Q: What does DFT-PBEsol give for a (1 1 0)-oriented Al$_2$SiTe surface (I-42d, tetragonal) (14.7 Å thick film)?
A: The ionization potential is 4.9 eV.

Task: estimate the hybrid DFT (HSE06) result for a palladium substitutional on ruthenium ($\mathrm{Pd_{Ru}}$) in VRuCoSi$_3$ (R3m, rhombohedral) (site fraction 1/4).
Answer: density of states within about 0.4 eV of the Fermi level 0.393 states/eV per atom

Task: estimate the hybrid DFT (HSE06) result for Cs3KAg2As2 (Pm).
Answer: mean distance from As to its 2 nearest neighbours 2.549 Å

Q: What does r²SCAN+SOC give for TaTiV$_3$W (R3m, rhombohedral) (remark: doubtful: it includes the strain energy of another functional's geometry)?
A: The energy of mixing from Ta2V3W and Ti2V3W in the R-3m structure is 1.689 meV/atom.

Task: estimate the HISS result for a (1 1 0)-oriented Cd$_2$OSe surface (I-42d, tetragonal) (3.9 Å thick film).
Answer: calculated smallest direct gap 3.374 eV

Q: What does r²SCAN-L give for Pt$_2$Ni$_2$Cu$_3$Ru (I4mm, tetragonal)?
A: The magnetic moment is 0.2 μB/atom.

Q: What does DFT (r2SCAN) give for a tungsten substitutional on niobium ($\mathrm{W_{Nb}}$) in V$_3$TaNb$_2$C$_6$ (P-1, triclinic) (site fraction 1/4)?
A: The density of states within about 0.4 eV of the Fermi level is 0.420 states/eV per atom.

Task: estimate the TM result for CaIn$_2$Ge$_2$ (P-3m1, trigonal) (remark: doubtful: it includes the strain energy of another functional's geometry).
Answer: formation energy -0.3 eV/atom

Task: estimate the DFT (r2SCAN) result for a sodium substitutional on hafnium ($\mathrm{Na_{Hf}}$) in HfZrTa$_4$ (F-43m, cubic) (site fraction 1/4).
Answer: lattice constant a 7.897 Å, mean distance from the doped site to its 16 nearest neighbours 3.443 Å and change in volume per atom 2.430 %

Task: estimate the WC result for a (1 1 0)-oriented Pt$_5$Cu surface (C2/m, monoclinic) (8.0 Å thick film).
Answer: density of states within about 0.2 eV of the Fermi level 1.468 states/eV per atom

Task: estimate the DFT-PBEsol result for Cr$_4$Ga (I4/m, tetragonal).
Answer: lowest optical phonon at the zone centre (negative if imaginary) 211.6 cm⁻¹

Task: estimate the hybrid DFT (HSE06) result for the (001) surface of SrSeO4 (P21/c) (6.9 Å film).
Answer: calculated smallest direct gap 5.924 eV